Crystal	Symmetry	Method	Result	experiment
SrHg4S5	R-3m	PET-OMAD-S (machine-learned potential)	lowest zone-center optical phonon frequency (negative if imaginary) -127.1 cm^-1	-
cubic ZrO2	Fm-3m	DFT (PBE)	theoretical density 6.104 g cm⁻³; avg. NN distance rNN 2.216 Å; lattice parameter a 5.118 Å; mean Zr-site bond distance (CN = 8) 2.216 Å	density = 5.89 g/cm³ (cubic, single crystal), a = 5.08 Å (fluorite)